Calculated properties

Task: estimate the r²SCAN-L result for RuPtO4 (space group Cmmm) (remark: doubtful: the cells may be in different spin or electronic states, so their differences needn't come from the stated change).
Answer: electronic density of states near the Fermi level (within about 0.4 eV) 0.580 states/eV per atom

Q: What does PBEsol give for SrZn2GaSi (space group I4mm) (+2.4% uniaxial strain along [100], other dimensions held)?
A: The electronic density of states near the Fermi level (within about 0.2 eV) is 0.252 states/eV per atom, the strain energy is 3.908 meV per atom and the applied uniaxial stress (σ > 0 for tension) is 2.741 GPa.

Q: What does PET-OMat-S (machine-learned potential) give for Hf4Sb3AsBi4 (space group I4mm)?
A: The Voigt–Reuss–Hill shear modulus is 28.32 GPa, the VRH-averaged elastic modulus E is 76.23 GPa, the ω_max(Γ) of the simulation cell is 169.6 cm^-1, the formation energy referenced to the P4/nmm phases of HfAsBi and HfSbBi is 18.45 meV per atom, the polycrystalline Poisson's ratio ν (Hill average) is 0.346 and the polycrystalline longitudinal elastic wave velocity v_l is 3.361 km/s.

Task: estimate the r²SCAN result for FeCu2Ga4 (space group I4/mmm) (-1% biaxial strain in the (100) plane).
Answer: V/N 13.7 Å^3/atom

Task: estimate the SG4 result for LaLu3S4TeSe (space group P1).
Answer: heat of formation -1.82 eV/atom

Q: What does HSE06 give for PdIn (space group Pm-3m) (-1% biaxial strain in the (111) plane)?
A: The lowest ω_opt(Γ) (< 0 if imaginary) is 133.5 cm^-1.

Task: estimate the r²SCAN result for BaSr3Mg2P4 (space group Cm).
Answer: orientationally averaged electronic relative permittivity ε_r,∞ 7.073 and directionally averaged long-wavelength refractive index 2.659

Task: estimate the HSE06 result for ordered Ga0.2Al0.8N (space group Immm) (at 9 GPa).
Answer: computed lowest direct bandgap 5.138 eV